We ran rev-vdW-DF2 on Hdmap adsorbed on Al/Cu-terminated θ-CuAl2(101) (Hdmap: 1-dimethylamino-2-propanol) (remark: this method missed its lab check) and found that its chemisorption or physisorption energy (negative if bound) is -1.43 eV and its formation energy relative to CH₄(g), H₂O(g), NH₃(g) and H₂(g) is 3.08 eV. When a vacuum-separated ZrO₂ (100) slab containing 6 cation planes and constructed from the non-centrosymmetric orthorhombic structure (space group Pca2_1) (polar along c, 1 × (2 N in place of 3 O) on each face of the 26 Å² cell) is calculated with LDA on r2SCAN+rVV10 geometries (remark: not checked against measurements), the absolute difference in E_vac between the top and bottom surfaces is 0.00 eV.